Computed values

Q: What does band alignment in G0W0 (on r2SCAN's bands) give for VO5N(0 0 1) surface (P2_1/m, No. 11)?
A: The quasiparticle ionisation energy (IE) from G_0W_0 is 9.69 eV and the depth of the G0W0 conduction band minimum below the vacuum level at the most stable surface is 6.03 eV.

Q: What does r2SCAN+rVV10 give for Cu4BrCl3 (P-43m, No. 215)?
A: The ΔHf is -0.5 eV atom⁻¹.